Simulation summary

Within DFT-LDA, the tetragonal HfZr2N3 (001) surface (space group #139) (film thickness 6.9 Å) is found to have an E_vac − EF of 2.53 eV.
Within DFT (r2SCAN), monoclinic Ir3Te2Se4 (space group #8) is found to have an atomic volume of 21.1 Å³ per atom.
Within DFT (PBE), the trigonal SnGe2Se3 (11-20) surface (space group #156) (film thickness 8.0 Å) (remark: doubtful: it includes the strain energy of another functional's geometry) is found to have a γ_surf of 0.17 J/m^2.
Rb_Cs in hexagonal CsMgCl3 (1 in every 6 substituted) was studied in DFT (PBE), where its energy of substitution equals 0.21 eV.
As_S in hexagonal ScTlS2 (space group #194) (1 in every 16 substituted) was studied in DFT (r2SCAN), where its unit-cell parameter a equals 3.799 Å, its unit-cell edge length c equals 14.95 Å, its mean dopant-site bond length (CN = 3) equals 2.748 Å and its change in cell volume per atom equals 0.420 %.
N_O (4-fold site) in baddeleyite-type HfO2 (12.5% N doping) was studied in DFT (PBE), where its unit-cell parameter a equals 5.169 Å, its lattice parameter b equals 5.234 Å, its unit-cell edge length c equals 5.408 Å, its mean dopant-site bond length (CN = 4) equals 2.272 Å and its change in cell volume per atom equals 1.875 %.
Within DFT (PBEsol), ZnGeHfSnO6 (space group R3) (remark: doubtful: the cell is unstable against strain in DFT) is found to have a stiffness matrix element C11 of 200.0 GPa, a stiffness matrix element C12 of 229.3 GPa, a stiffness matrix element C13 of 125.5 GPa, a stiffness matrix element C33 of 218.0 GPa and a stiffness matrix element C44 of 59.79 GPa.
Within DFT (PBEsol), tetragonal Al2InAs2Sb (space group #119) is found to have a mass per unit volume of 4.567 g cm⁻³, a mean nearest-neighbour (NN) spacing of 2.543 Å, an In–neighbour distance averaged over the 4 closest atoms of 2.632 Å and an Al–neighbour distance averaged over the 4 closest atoms of 2.569 Å.
Within PET-MAD-S 1.6+D3(BJ) (machine-learned potential), a 2D sheet of 1T-HfS2 (4 monolayers) is found to have a cleavage energy of 0.36 J/m^2.
monoclinic Ti3GaAl2 (space group #10) was studied in DFT (PBE), where its ΔEf equals -0.43 eV atom⁻¹.
A sheet of ZrVSe2Te2 (space group Pm) (2 layers) was studied in DFT-LDA (remark: doubtful), where its E_vac − EF equals 5.05 eV.
the trigonal Ga2AlSbAs2 (11-20) surface (space group #156) (film thickness 8.2 Å) was studied in hybrid DFT (HSE06), where its ionization energy equals 5.29 eV.